{"compound": "tetragonal YCu4Zn2(100) surface", "space_group": "I4/mmm, no. 139", "system": "9.5 Å thick layer", "method": "r2SCAN+SOC", "work function [eV]": 4.18}
{"compound": "Pd2Si", "space_group": "P4/nmm", "system": "(100) surface, 9.3 Å film", "method": "DFT (r2SCAN)", "work function [eV]": 4.66, "observed": "Pd2Si (P-62m): work function = 5.1 eV"}
{"compound": "HfTa2MoC3", "space_group": "R3m", "system": "(11-20) surface, 7.8 Å film", "method": "DFT (r2SCAN)", "work function [eV]": 3.86}
{"compound": "tetragonal Sr2AgGa(110) surface", "space_group": "P4/mmm, no. 123", "system": "5.4 Å thick layer", "method": "hybrid DFT (HSE06)", "work function [eV]": 2.58}
{"compound": "tetragonal Sc2RuBi(110) surface", "space_group": "P4/mmm, no. 123", "system": "4.6 Å thick layer", "method": "EV93", "work function [eV]": 3.51}
{"compound": "Sc2PTe2", "system": "Cl_Te defect in a sheet, 7.14% Cl doping", "method": "DFT-PBEsol", "work function [eV]": 5.30}
{"compound": "hexagonal BaPtZn(11-20) surface", "space_group": "P6_3/mmc, no. 194", "system": "8.8 Å thick layer", "method": "DFT-PBEsol", "work function [eV]": 2.92}
{"compound": "tetragonal Ru4Pt3(110) surface", "space_group": "I4/mmm, no. 139", "system": "5.7 Å thick layer", "method": "hybrid DFT (HSE06)", "work function [eV]": 5.09}
{"compound": "MgIrZn", "system": "(110) film, about 9 Å thick, with Al for the outermost Mg", "method": "DFT (r2SCAN)", "work function [eV]": 4.78}
{"compound": "rhombohedral SrZn2In(11-20) surface", "space_group": "R3m, no. 160", "system": "4.4 Å thick layer", "method": "vdW-DF3-opt1", "work function [eV]": 3.79}
{"compound": "monoclinic Pd2AsSe(001) surface", "space_group": "P2_1/c, no. 14", "system": "8.5 Å thick layer", "method": "hybrid DFT (HSE06)", "work function [eV]": 5.10}
{"compound": "monoclinic IrSnSe4", "space_group": "C2/m, no. 12", "system": "sheet, 4-layer", "method": "optB86b-vdW", "work function [eV]": 5.82}